HgAlInSe₄ (space group No. 5); PET-OMAD-S (machine-learned potential); formation energy referenced to the I4̄ phases of HgIn₂Se₄ and HgAl₂Se₄ 0.737 meV/atom